DFT results

- α-UO₃ (space group P3̄m1, #164): HSE06 (remark: doubtful) energy relative to the P212121 phase 150.8 meV atom⁻¹
- trigonal TeS₂ (space group P3̄m1, #164): PET-OMat-S (machine-learned potential) (remark: doubtful: it includes the strain energy of another functional's geometry) energy relative to the P212121 phase -74.54 meV atom⁻¹